First-principles data

(11-20)-oriented As2AuCs5 surface in R-3m, no. 166, film thickness 9.2 Å / DFT-r2SCAN / ionization energy 2.0 eV
(110)-oriented LuO4Ta surface in C2/m, no. 12, film thickness 11.3 Å / DFT-r2SCAN / ionization energy 6.8 eV